beta-Ga2O3 in C2/m, Mn on Ga's site, octahedral Ga site, charge +1, 3 unpaired electrons
functional: r2SCAN
smallest eigenvalue of the on-site force-constant matrix of Mn: 24.4 eV/Å²
on-site IFC of Mn (intermediate axis): 28.2 eV/Å²
on-site force constant of Mn along the stiffest direction: 29.8 eV/Å²